When Sc2Se2Te (I-4m2, #119) is calculated with GGA-PBEsol, the volume is 27.9 Å³ per atom.